First-principles data

H2O(ad) + O(ad) → 2 OH(ad) on (111)-oriented Rh / harmonic transition-state theory on rev-vdW-DF2 (remark: this method missed its lab check on barriers; a lower minimum lies just before the saddle) / common logarithm of the rate constant of the forward reaction in s⁻¹ per site, at 200 °C and unit coverages 8.8 / common logarithm of the rate constant of the forward reaction in s⁻¹ per site, at 300 °C and unit coverages 9.2 / common logarithm of the rate constant of the forward reaction in s⁻¹ per site, at 400 °C and unit coverages 9.6
dissociation of adsorbed CH2N into adsorbed HCN and H on Ru(10-11) / harmonic transition-state theory on r²SCAN+rVV10//rev-vdW-DF2 (remark: the same calculation in rev-vdW-DF2 missed its lab check on barriers) / log10(kf/s⁻¹) at 200 °C 10.3 / log10(kf/s⁻¹) at 300 °C 10.8 / log10(kf/s⁻¹) at 400 °C 11.1 / log10 kb (s⁻¹ per site, unit coverages) at 300 °C 6.4
the reaction Mo(CO)4* → Mo(CO)3* + CO* on Mo(110) / harmonic transition-state theory on r²SCAN+rVV10//rev-vdW-DF2 (remark: the same calculation in rev-vdW-DF2 missed its lab check on barriers) / log10(kf/s⁻¹) at 200 °C 10.7 / log10(kf/s⁻¹) at 300 °C 11.1 / log10(kf/s⁻¹) at 400 °C 11.4 / log10 kb (s⁻¹ per site, unit coverages) at 300 °C 7.5